DFT results

1. Ti4ZrN4 (space group I4/m), -4.5% biaxial (001) strain at constant perpendicular cell length: MACE-MPA-0 (machine-learned potential) (remark: without LO-TO splitting) highest-frequency Γ mode without LO–TO splitting 689 1/cm
2. PbZn4Te2Se3 (space group Cm): DFT-PBEsol (remark: without LO-TO splitting) highest-frequency Γ mode without LO–TO splitting 221 1/cm